Calculated properties

ordered Sn₀.₅Ge₀.₅O₂ [P4̄2₁m]
functional: r²SCAN
elastic Debye temperature θD: 639.6 K

MgPbSSe [R3m]
functional: LDA
elastic Debye temperature θD: 278.6 K

LuVIn [Fmm2]
functional: MACE-MPA-0 (machine-learned potential)
elastic Debye temperature θD: 210.8 K

In₃Ga₃As₅Sb [Cm]
functional: PET-MAD-S 1.6 (machine-learned potential)
elastic Debye temperature θD: 263.0 K

L12 Pt3Fe [Pm-3m]
functional: GGA-PBEsol
remark: not the ground state
elastic Debye temperature θD: 307.8 K

ordered Sn₁.₅Ge₃.₅C [Cm]
functional: PET-OMAD-S (machine-learned potential)
elastic Debye temperature θD: 293.6 K

Ga₃PAs₂ [Imm2]
functional: MACE-MPA-0 (machine-learned potential)
elastic Debye temperature θD: 337.9 K

Al₆P₂AsSb₃ [Pmm2]
functional: PET-OMAD-S (machine-learned potential)
elastic Debye temperature θD: 334.2 K

ordered In₀.₂₅Ga₀.₅Al₀.₂₅Sb [Cm]
functional: PET-OMAD-S (machine-learned potential)
elastic Debye temperature θD: 225.7 K

BaAlPb [P6̄m2]
functional: GGA-PBEsol
elastic Debye temperature θD: 201.6 K

GaAlNP [Pmm2]
functional: GGA-PBE
elastic Debye temperature θD: 551.2 K

Co [Fm3̄m]
functional: GGA-PBEsol
elastic Debye temperature θD: 544.0 K
experiment: Debye temperature 410 K (cubic)

MgIn3 [P4/mmm], started as Cmmm
functional: GGA-PBE
elastic Debye temperature θD: 149.3 K

R8 Si [R3̄]
functional: GGA-PBEsol
remark: doubtful
elastic Debye temperature θD: 608.4 K
experiment: Si (diamond, Fd-3m): Debye temperature 640 K (300 K)

ordered Cd₀.₅Zn₀.₅Te [R3m]
functional: PET-MAD-S 1.6 (machine-learned potential)
elastic Debye temperature θD: 189.9 K

MnTe [Fm3̄m]
functional: GGA-PBE
elastic Debye temperature θD: 241.9 K
experiment: MnTe (hexagonal, P63/mmc): Debye temperature 160 K

bcc Fe [Im-3m]
functional: LDA
elastic Debye temperature θD: 555.8 K
experiment: Debye temperature 467 K (α, bulk)

ordered In₀.₇₅Sc₀.₂₅N [P3m1], on the lattice of In3AlN4
functional: GGA-PBEsol
elastic Debye temperature θD: 368.1 K

TaW [Pm3̄m]
functional: PET-MAD-S 1.6 (machine-learned potential)
elastic Debye temperature θD: 234.2 K

Ge [P43212]
functional: GFN1-xTB (tight binding)
elastic Debye temperature θD: 310.7 K
experiment: Ge (diamond type, Fd-3m): Debye temperature 360 K

PbCuPF [P4/mmm]
functional: GGA-PBEsol
elastic Debye temperature θD: 262.5 K

YInN2 [I41/amd]
functional: GGA-PBE
elastic Debye temperature θD: 497.0 K

PbTi₂SnO₆ [P4mm]
functional: GGA-PBEsol
elastic Debye temperature θD: 345.1 K

CaZn₅O₆ [R3]
functional: GGA-PBEsol
elastic Debye temperature θD: 372.8 K